DFT results

## gallium arsenide (GaAs), Ga-on-As antisite defect adjacent to a Mg atom occupying a Ga lattice site, ground-state structure at each charge state q
HSE results
remark: a charge isn't stable at this strain
defect level (+3/0) above E_v with -2% biaxial strain in the (001) plane, in the energetically preferred orientation: -0.112 eV
defect level (+3/0) above E_v with +2% biaxial strain in the (001) plane, in the energetically preferred orientation: -0.085 eV
Fermi level above E_V at which the stable charge state changes between +3 and 0, for the lowest-energy defect orientation at -1% strain under uniaxial stress along [110]: -0.049 eV
Fermi level above E_V at which the stable charge state changes between +3 and 0, for the lowest-energy defect orientation at +1% strain under uniaxial stress along [110]: -0.010 eV